Simulation summary

Formula	Case	Theory	Remark	Longitudinal sound speed along c at open circuit [km/s]
Er-substituted wurtzite AlN (25% cation-site substitution)	unstressed, disorder represented by a single Al36Er12N48 quasirandom cell	r²SCAN+rVV10	-	7.51
Mg-W co-doped wurtzite GaN with 6.25% Mg and 2.08% W on the cation sites	unstressed, disorder represented by a single Ga44Mg3WN48 quasirandom cell	r²SCAN	not checked against measurements	7.81
Lu-substituted wurtzite AlN (16.7% cation-site substitution)	(0001) layer biaxially strained by +1%, one Al40Lu8N48 quasirandom cell, no configurational averaging	r²SCAN	not checked against measurements	8.08
wurtzite AlN with Ca on 25% of the cation sites and Zr on 25% of the cation sites	stress-free, one quasi-random Al24Ca12Zr12N48 cell	HSE06	-	7.17
Be-Hf co-doped wurtzite AlN with 4.17% Be and 4.17% Hf on the cation sites	unstressed, disorder represented by a single Al44Be2Hf2N48 quasirandom cell	HSE06	-	10.16
Mg-Ge co-doped wurtzite GaN with 4.17% Mg and 4.17% Ge on the cation sites	unstressed, disorder represented by a single Ga44Mg2Ge2N48 quasirandom cell	HSE06	not checked against measurements	8.16
wurtzite GaN with Ca on 16.7% of the cation sites and Ti on 16.7% of the cation sites	stress-free, one quasi-random Ga32Ca8Ti8N48 cell	LDA	not checked against measurements	7.00
Mg-Zr co-doped wurtzite GaN with 16.7% Mg and 16.7% Zr on the cation sites	unstressed, disorder represented by a single Ga32Mg8Zr8N48 quasirandom cell	HSE06	not checked against measurements	7.08
wurtzite GaN with Sc on 8.33% of the cation sites	(0001) film at +2% biaxial strain, one quasi-random Ga44Sc4N48 cell	r²SCAN	not checked against measurements	7.57
B-Gd co-doped wurtzite AlN with 4.17% B and 4.17% Gd on the cation sites	unstressed, disorder represented by a single Al44B2Gd2N48 quasirandom cell	PBEsol	-	10.09
Ca-Ti co-doped wurtzite AlN with 8.33% Ca and 8.33% Ti on the cation sites	(0001) layer biaxially strained by +3%, one Al40Ca4Ti4N48 quasirandom cell, no configurational averaging	r²SCAN	not checked against measurements	9.30
Sc-substituted wurtzite GaN (37.5% cation-site substitution)	unstressed, disorder represented by a single Ga30Sc18N48 quasirandom cell	PBEsol	not checked against measurements	6.81
Be-substituted wurtzite ZnO (8.33% cation-site substitution)	(0001) layer biaxially strained by 0%, one Zn44Be4O48 quasirandom cell, no configurational averaging	r²SCAN+rVV10	not checked against measurements	6.69
La-substituted wurtzite Al0.67Sc0.33N (8.33% cation-site substitution)	(0001) layer biaxially strained by 0%, one Al28Sc16La4N48 quasirandom cell, no configurational averaging	LDA	not checked against measurements	8.01
Fe-substituted wurtzite GaN (8.33% cation-site substitution)	unstressed, disorder represented by a single Ga44Fe4N48 quasirandom cell	PBEsol	not checked against measurements; the gap is narrow, which makes responses unsure	7.86
Nd-substituted wurtzite AlN (33.3% cation-site substitution)	unstressed, disorder represented by a single Al32Nd16N48 quasirandom cell	r²SCAN	-	7.06
Hf-substituted wurtzite Al0.75Sc0.25N (cation-site fraction 18.8%) with compensating cation vacancies (cation-site fraction 6.25%)	unstressed, disorder represented by a single Al24Sc12Hf9N48 quasirandom cell	r²SCAN	-	6.65
wurtzite AlN with Mg on 16.7% of the cation sites and Zr on 16.7% of the cation sites	(0001) film at +2% biaxial strain, one quasi-random Al32Mg8Zr8N48 cell	r²SCAN+rVV10	not checked against measurements	8.40
wurtzite GaN with As on 8.33% of the anion sites	stress-free, Ga48N44As4 cell	r²SCAN+rVV10	not checked against measurements	7.79
Gd-substituted wurtzite GaN (41.7% cation-site substitution)	unstressed, disorder represented by a single Ga28Gd20N48 quasirandom cell	PBEsol	not checked against measurements	5.39
B-substituted wurtzite Al0.67Sc0.33N (8.33% cation-site substitution)	(0001) layer biaxially strained by -2%, one Al28Sc16B4N48 quasirandom cell, no configurational averaging	LDA	not checked against measurements	7.98
wurtzite Ga0.75Sc0.25N with Gd on 2.08% of the cation sites	stress-free, one quasi-random Ga35Sc12GdN48 cell	LDA	not checked against measurements	7.11
Sc-substituted wurtzite GaN (25% cation-site substitution)	(0001) layer biaxially strained by +1%, one Ga36Sc12N48 quasirandom cell, no configurational averaging	PBEsol	not checked against measurements	7.01
Zn-V co-doped wurtzite AlN with 8.33% Zn and 4.17% V on the cation sites	unstressed, disorder represented by a single Al42Zn4V2N48 quasirandom cell	LDA	-	10.14